Calculated properties

Calculations on gaseous Ni(OMe)2 (name: dimethoxonickel) with binary-encounter-Bethe (BEB) theory on G0W0 levels//ωB97X-D3(BJ) (remark: not checked against measurements) yield a total electron impact ionisation cross-section at 70 eV of 13.0 Å², a total electron impact ionisation cross-section at 100 eV of 13.2 Å², a total electron impact ionisation cross-section at 200 eV of 11.5 Å², a total electron impact ionisation cross-section at 500 eV of 7.43 Å² and a total electron impact ionisation cross-section at 1000 eV of 4.71 Å².